First-principles data

| Crystal | Space group | Theory | Volume [Å³/atom] |
|---|---|---|---|
| V$_2$Mn$_3$Au | P6$_3$/mmc, hexagonal | DFT (r2SCAN) | 12.8 |